methylated amorphous SiO2 as a model for SiOCH, with 2.8 Si–CH3 nm⁻² and 1.4 OH nm⁻², reaction Ru(tmm)(CO)3 → Ru(tmm)(CO)2* + CO (Ru(tmm)(CO)3 = tricarbonyl(trimethylenemethane)ruthenium) at a full inhibitor layer of 1,3-dimethylimidazol-2-ylidene (bound by IMe + H* → C5H9N2*; 0.7 per nm²), 1.45 nm² supercell by ωB97M-V//r2SCAN+rVV10 (remark: not checked against measurements; one patch of a glass that a learned potential made; the slab may have a lower form) -> ΔE, separated reactants → adsorbed products 0.49 eV, reaction energy between isolated reactants and isolated products 0.70 eV
substitutional P on the Se site in freestanding 1T-SnSe2 monolayer by rev-vdW-DF2 (remark: one charge is never the lowest in HSE06 (negative U); such values missed their lab check) -> (0/1-) defect level above the top of the valence band 0.36 eV, (0/1-) defect level below the bottom of the conduction band 0.35 eV, absolute (0/-1) transition level (vacuum level = 0) -5.82 eV
amorphous InGaZnO4 (cooled at 3 K/ps), O atom (bonded to 1 In, 2 Ga and 1 Zn; 2.84 Å from the defect) at an O vacancy holding two H (charge +2; as one H on metal and a hydroxyl; the missing O was bonded to 2 In, 1 Ga and 1 Zn; nearest metals Ga at 1.9 Å, Zn at 2.1 Å, In at 2.3 Å, In at 2.5 Å and Zn at 3.3 Å) by DFT-r2SCAN (remark: not checked against measurements; a learned potential made the glass; without the cell's charged background, about 0.2 eV higher per unit of positive charge; with the core hole its sign may differ) -> initial-state O 1s core-level binding energy shift relative to the O average in the defect-free film 0.85 eV, initial-state contribution to the O 1s binding energy shift, referenced to the same atom with no defect present 0.20 eV
solid Ti2(C6H12O2)2(dmae)4 (C6H12O2 has SMILES CC(C)([O-])C(C)(C)[O-]), P-1 molecular crystal with 1 formula unit in the primitive unit cell by rev-vdW-DF2 -> ρ 1.274 g cm⁻³
HfZrO4 (Pc), Ga on Hf's site, polar orthorhombic phase, Hf and Zr in alternate (001) planes, charge -2, spin 1/2, about C1 symmetry, nucleus: O with 1 Hf at 2.01 Å, 1 Zr at 2.10 Å and 1 Ga at 2.12 Å, 2.12 Å from the atom with the most spin by DD-PBE0 on HSE06 geometries (remark: this charge is never the stable one) -> ¹⁷O hyperfine coupling (Axx + Ayy + Azz)/3 -56.7 MHz, anisotropic part b of the ¹⁷O hyperfine interaction (A∥ = a_iso + 2b) -6.03 MHz, quadrupolar coupling constant χ of oxygen-17 1.99 MHz, N↑ − N↓ in the atom's Voronoi cell 0.048 electrons
silver at the coincidence-lattice interface between the (111) face of Cu and the (0001) face of Ru, A = 0.72 nm² per solute, coincidence lattice of 13:12 surface meshes, azimuthal rotation 16.1°, Ru strained by -2.7% and -2.7% by RPBE (remark: the same calculation in r2SCAN missed its lab check; an idealized interface, with no sites tried inside the Ru; the conductor would break within itself first) -> Rice-Wang strengthening energy per solute atom (positive = strengthening, negative = embrittling), solute remaining on the Cu surface -0.42 eV
gas-phase dissociative ionization e⁻ + BMe2(iPr) → BMe2 + iPr⁺ + 2 e⁻ by ωB97M-V//ωB97X-D3(BJ) (remark: not checked against measurements) -> thermodynamic energy threshold E_thr at 0 K 11.37 eV
NH2- and NH-covered beta-phase Si3N4(0001) (6.0 and 6.0 per nm², respectively), C atom (in C8H11O2Si; bonded to 3 H and O; one of 2 alike) of the adsorbed product of the step N-H* + SiPh(OMe)3 → N-SiPh(OMe)2* + MeOH, adsorbed at a surface density of 0.67 × 10¹⁴ per cm² by r2SCAN on r2SCAN+rVV10 geometries (remark: the product may have lower forms) -> Bader charge on C in the ground state 0.54 e, Bader atomic charge q(C) in the core-hole final state, hole charge counted -0.58 e, extra electrons in the adsorbate's Bader volumes with the core hole relative to the ground state (overestimate of charge transfer) 0.08, range of initial-state C 1s core-level shifts among like atoms (max − min) 0.29 eV
InP (F-43m, no. 216), under [210] uniaxial tensile stress by DFT-r2SCAN -> tensile Cauchy stress σ at a strain of 15% 10.2 GPa, tensile Cauchy stress σ at a strain of 17.5% 11.2 GPa, tensile Cauchy stress σ at a strain of 20% 12.0 GPa, tensile Cauchy stress σ at a strain of 22.5% 12.5 GPa, tensile Cauchy stress σ at a strain of 25% 12.5 GPa, tensile Cauchy stress σ at a strain of 26.2% 12.5 GPa
hydroxylated α-Al2O3(0001), with 15.3 bridging OH per nm², reaction O-H* + Si2Cl6 → O-Si(SiCl3)Cl2* + HCl (first ligand exchange; SiCl3 = trichlorosilyl), 1.37 nm² cell by rev-vdW-DF2//r2SCAN+rVV10 (remark: not checked against measurements; that state lies past the path's highest saddle) -> adsorption energy before reaction, E(adsorbed) − E(separated) -0.52 eV
reaction [In(H2O)6]³⁺ + C3H4N2 ⇌ [In(C3H4N2)(H2O)5]³⁺ + H2O in aqueous solution, ligand, in any protonation state: pyrazole by ωB97M-V/C-PCM//B3LYP-D4 with no outer waters (remark: the same calculation in ωB97M-V/SMD missed its lab check; a structure keeps a stray imaginary mode) -> log10 K_assoc at T = 25 °C 5.9
3C polytype of SiC (F-43m) with antimony substituting for 3.12% of the carbon at a dopant density of 1.5×10²¹ cm⁻³, regularly spaced neutral dopants, constrained to the pristine r2SCAN cell, no SO coupling by TASK on r2SCAN geometries (remark: not checked against measurements) -> change in energy on doping of the lowest level arising from the conduction band edge splitting -0.626 eV, spectral weight carried by the lowest level arising from the conduction-band-edge splitting 31 %, conduction band edge shift ΔEc on doping (second-lowest split level) 0.070 eV, CB-edge spectral weight in the 2nd-lowest split level 66 %
S_Ge in free-standing puckered monolayer GeS by rev-vdW-DF2 (remark: the same atoms are lower as another defect; one charge is never the lowest in HSE06 (negative U); such values missed their lab check) -> (0/1-) defect level above the top of the valence band 1.00 eV, (0/1-) defect level below the bottom of the conduction band 0.66 eV, absolute (0/-1) transition level (vacuum level = 0) -4.16 eV
gas-phase reaction InH2(OSiMe3) → InH2 + OSiMe3 by a collision-limit estimate on ωB97M-V//PBE0-D3(BJ) (remark: not checked against measurements) -> log10 of the upper-bound first-order rate constant (s⁻¹) in the high-pressure limit at 200 °C -26.1, log10 of the upper-bound first-order rate constant (s⁻¹) in the high-pressure limit at 300 °C -18.3, log10 of the upper-bound first-order rate constant (s⁻¹) in the high-pressure limit at 400 °C -12.9
clean tungsten (110) surface, reaction Mo(C6H6)2 → C12H11Mo* + H* (by C-H scission) at a full inhibitor layer of acetic acid (bound by AcOH → C2H3O2* + ½ H2; 7.4 per nm²), less one molecule per cell,, 1.48 nm² supercell by r2SCAN+rVV10 (remark: not checked against measurements; a higher saddle may lie on the way; a lower path may exist; a spectator ligand has slipped on or left its metal) -> activation barrier from the adsorbed state 4.40 eV
perovskite modification of SrSnO3, (001) layer biaxially strained by -2%, P21/m space group by DFT-PBEsol (remark: not checked against measurements) -> softest optical mode frequency at Γ (20 atoms per cell, LO-TO splitting not included) 90 cm^-1, maximum optical phonon frequency at Γ (20-atom cell, LO–TO splitting neglected) 745 cm^-1
gas-phase reaction ZnH(hmds) → Zn + SiMe3(NHSiMe3), hmds: bis(trimethylsilyl)amido by ωB97M(2)//PBE0-D3(BJ) (remark: not checked against measurements) -> single-step enthalpy barrier at 298 K 296.7 kJ mol⁻¹
non-crystalline In–Ga–Zn oxide with [In]:[Ga]:[Zn] = 2:1:1, In atom (bonded to 6 O; to 5 O without the defect; 3.33 Å from the defect) at an O vacancy holding one H (charge -1; as H on metal; the missing O was bonded to 1 Ga and 2 Zn; nearest metals Zn at 1.6 Å, Ga at 1.6 Å, Zn at 2.2 Å, Zn at 2.6 Å and In at 3.3 Å) by DFT-r2SCAN (remark: not checked against measurements; a learned potential made the glass; the structure isn't a minimum in HSE06; it may ionize in a larger cell; metals trap two of the electrons, and in HSE06 such forms are almost never as stable as charge +1; without the cell's charged background, about 0.2 eV higher per unit of positive charge; with the core hole its sign may differ) -> initial-state In 1s core-level binding energy shift relative to the In average in the defect-free film -0.54 eV, initial-state contribution to the In 1s binding energy shift, referenced to the same atom with no defect present -0.49 eV
aluminum (110) surface, bare before adsorption, with 2.2 × 10¹⁴ S atoms/cm² adsorbed, 0.90 nm² surface cell by r2SCAN+rVV10 (remark: from a provisional projection) -> mean S-Al ICOHP for added S bonded to 3 Al -4.28 eV, mean S-Al bond order (ICOBI) for added S bonded to 3 Al 0.62
SiMe3(NHSiMe3) adsorbed on TiN(111), with a full layer of O in the places of the next N, molecular adsorption, coverage 0.68 nm⁻² by r2SCAN+rVV10 (remark: an idealized termination; a bond of the surface opens) -> Bader charge on the adsorbate (net, positive for electron loss) 0.19 e, work function change upon adsorption -1.92 eV
non-crystalline In–Ga–Zn oxide with [In]:[Ga]:[Zn] = 4:2:3, Ga atom (bonded to 5 O at 1.84 to 2.32 Å), sample 1, generated by quenching, no defect introduced by DFT-r2SCAN (remark: such values missed their lab check; a learned potential made the glass) -> ⁷¹Ga quadrupolar coupling constant C_Q -18.2 MHz, asymmetry parameter η of the electric field gradient tensor 0.54
B19 MoPt, (011)-oriented single crystal, current in the (011) plane at 90° to [100], completely diffuse boundary scattering at the surfaces by r2SCAN + a Boltzmann size-effect model (remark: not checked against measurements; its bulk resistivity comes from a calculation that missed its lab check) -> film resistivity ρ at t = 5 nm, T = 295 K 49.4 uOhm cm, film resistivity ρ at t = 10 nm, T = 295 K 38.9 uOhm cm, film resistivity ρ at t = 20 nm, T = 295 K 33.4 uOhm cm
one Sc atom on free-standing graphene with a Stone-Wales defect by r2SCAN+rVV10 (remark: this method missed its lab check) -> maximum binding energy over all sites, relative to the free atom (positive = bound) 3.16 eV, transition-state energy relative to the isolated atom, for passage through the sheet 1.34 eV, E_f at the lowest-energy site (μ_Sc = bulk Sc) 1.04 eV, transition-state energy for passing through the sheet, relative to bulk Sc 5.54 eV, lowest-energy-site energy with respect to an adatom on the pristine monolayer -1.60 eV, transition-state energy for passing through the sheet, relative to an adatom on the pristine sheet 2.90 eV
amorphous In-Ga-Zn oxide (In:Ga:Zn = 1:2:1), O atom (bonded to 1 In, 2 Ga and 1 Zn; 3.17 Å from the defect) at interstitial H (charge -1; as a hydroxyl; nearest metals Zn at 2.3 Å, Ga at 2.4 Å, Zn at 2.9 Å, In at 2.9 Å and Ga at 3.0 Å) by DFT-r2SCAN (remark: not checked against measurements; a learned potential made the glass; metals trap two of the electrons, and in HSE06 such forms are almost never as stable as charge +1; includes a lasting rearrangement of the glass; without the cell's charged background, about 0.2 eV higher per unit of positive charge; with the core hole its sign may differ) -> initial-state O 1s core-level binding energy shift relative to the O average in the defect-free film -0.20 eV, initial-state contribution to the O 1s binding energy shift, referenced to the same atom with no defect present -0.20 eV
the aqueous cleavage of the Si-Cl bond of SiH(SiH3)2-Cl (a cluster model of silicon after a halogen's etch) by F⁻, 3 further explicit waters, etchant at 1 mol/L, associative path by DLPNO-CCSD(T)/CBS//B3LYP-D4 plus ωB97M-V/SMD solvation (remark: this method missed its lab check; no saddle was found, so a constrained structure stands in for it; in ωB97M-V/SMD it lies below a neighboring minimum, so is no barrier from that side) -> activation free energy from the separated reactants to the first transition state (Si–F bond formation) at 25 °C 33.8 kJ mol⁻¹
In substituting for one Rh atom in the first layer of the Rh(100) surface by BEEF-vdW on rescaled rev-vdW-DF2 geometries (remark: the same calculation in rev-vdW-DF2 missed its lab check on pure metals) -> In-on-Rh defect formation energy E_f (chemical potentials: gas-phase InH3 − 3/2 H2 for In, elemental solid for Rh) -3.62 eV, solute segregation energy (zero at the corresponding site 3.7 Å deep, negative where this site is more stable) -1.37 eV
Si(100)-2×1 with the dangling bond of every dimer atom saturated by one H, etch step (*Si)2(*SiH)Si(CH3) + HF(g) → (*Si)2SiF(CH3) + *SiH2 (HF breaking the Si-Si dimer bond), 1.18 nm² surface cell by r2SCAN+rVV10 (remark: its k-points omit Γ, so the gap may be too wide) -> theoretical thin-slab bandgap (before the etch step, surface states included) 1.68 eV, theoretical Eg of the thin slab at the TS, surface states included 1.72 eV, theoretical electronic gap of the thin slab model with surface-bound products, counting surface states 1.72 eV
two-atom system of uncharged Se and Xe in free space, unrestricted formalism, lowest electronic state obtained by scalar-relativistic Hartree-Fock (remark: unlike r2SCAN's) -> difference between the numbers of majority- and minority-spin electrons at 0.35 Å 2, difference between the numbers of majority- and minority-spin electrons at 0.45 Å 2, difference between the numbers of majority- and minority-spin electrons at 0.5 Å 6, difference between the numbers of majority- and minority-spin electrons at 0.7 Å 4, difference between the numbers of majority- and minority-spin electrons at 2.6 Å 2
splitting of CHNH* into co-products CH* and NH* on the (10-15) face of ruthenium by RPBE//rev-vdW-DF2 (remark: not checked against measurements) -> ΔE of reaction with adsorbates at infinite separation -0.61 eV
4H-SiC (P63mc), C on Si's site next to interstitial C, 4H polytype, charge +1, Cs symmetry, local vibrational mode: the 3rd highest of 7 by DFT-r2SCAN -> harmonic vibrational frequency 1066 cm^-1, harmonic frequency with both ¹²C atoms of the defect replaced by ¹³C 1043 cm^-1
reaction Al(CH3)3* → Al(CH3)2* + CH3* on Al/Ni-terminated NiAl(110) precovered with 3.2 CH2CHCH2 per nm², surface cell area 0.94 nm² by harmonic transition-state theory on RPBE//rev-vdW-DF2 (remark: the saddle has no imaginary mode on a rigid slab; may be too fast, as any rise to the separated fragments isn't counted) -> decadic logarithm of the reactive sticking coefficient at 300 °C in the absence of blocking by the layer -20.6
single Cl atom inserted into amorphous WN, without quantum tunnelling, averaged across cells by RPBE + harmonic transition-state theory on rescaled r2SCAN geometries and vibrations (remark: not checked against measurements; a most stable site has a host atom moved to another place, and a lower one may have been missed; the glass itself settled at a site, which makes this unsure; leaves out a cell with no converged saddle; for H in metallic glasses such barriers are mostly above the measured ones; a learned potential made the glass; may be off by several orders of magnitude) -> log₁₀(D/m² s⁻¹) at 25 °C -77.6, log₁₀(D/m² s⁻¹) at 100 °C -63.4, log₁₀(D/m² s⁻¹) at 400 °C -38.1